Computed values

free-standing ZrO2 slab (parent phase: polar orthorhombic Pca21, orientation: (111), cation layers: 5), polar axis c, with 1 H2O taken up on each face and 1 × (H⁺ taken off on the positive face and H⁺ added on the negative face) per 46 Å² cell / r²SCAN+rVV10 (remark: not checked against measurements) / surface stress along the cell's 7.17 Å edge (positive if tensile) 4.21 N/m / surface stress perpendicular to the cell's 7.17 Å edge (positive if tensile) 2.50 N/m / magnitude of the shear surface stress along the cell's 7.17 Å edge 0.58 N/m